Simulation summary

crystal & symmetry & functional & volume per atom [Å³/atom] \\
\hline
Ti3Zn2O & P4132 & r²SCAN & 13.2 \\
La2YIn3Te6 & C2/m, #12 & r2SCAN+rVV10 & 35.4 \\